{"formula": "LiSnAsF6", "sg": "P3", "xc": "r²SCAN+rVV10", "Sn 5s orbital occupancy per atom": 1.7, "tin 5s band centre (filled states only, valence band top at zero) [eV]": -2.46, "Sn 5p orbital occupancy per atom": 0.8, "tin 5p band centre (filled states only, valence band top at zero) [eV]": -2.92, "As 4s orbital occupancy per atom": 1.6, "arsenic 4s band centre (filled states only, valence band top at zero) [eV]": -7.66}
{"formula": "YCu11Si", "sg": "C2/m", "xc": "r²SCAN", "Y 4d orbital occupancy per atom": 2.3, "E_F-referenced center of mass of the occupied Y 4d partial DOS [eV]": -3.00, "Cu 3d orbital occupancy per atom": 9.8, "E_F-referenced center of mass of the occupied Cu 3d partial DOS [eV]": -3.28, "Si 3p orbital occupancy per atom": 3.5, "E_F-referenced center of mass of the occupied Si 3p partial DOS [eV]": -4.38}
{"formula": "CrCoSi", "sg": "Pnma", "xc": "r²SCAN", "Cr 3d orbital occupancy per atom": 5.1, "chromium 3d band centre (filled states only, valence band top at zero) [eV]": -2.17, "Co 3d orbital occupancy per atom": 8.0, "cobalt 3d band centre (filled states only, valence band top at zero) [eV]": -2.12, "Si 3p orbital occupancy per atom": 3.1, "silicon 3p band centre (filled states only, valence band top at zero) [eV]": -4.02}
{"formula": "Tl2CdMnCl6", "sg": "R-3", "xc": "r²SCAN+U+rVV10", "Tl 6s orbital occupancy per atom": 2.0, "thallium 6s band centre (filled states only, valence band top at zero) [eV]": -3.34, "Tl 6p orbital occupancy per atom": 0.7, "Cd 4d orbital occupancy per atom": 10, "cadmium 4d band centre (filled states only, valence band top at zero) [eV]": -7.54, "Mn 3d orbital occupancy per atom": 5.2}